| compound | symmetry | system | functional | Al-Mn distance (in the most stable configuration found) [Å] |
|---|---|---|---|---|
| Cu | Fm-3m | Al-Mn pair (Al on Cu's site and Mn on Cu's site), 108-site supercell | r2SCAN meta-GGA | 3.56 |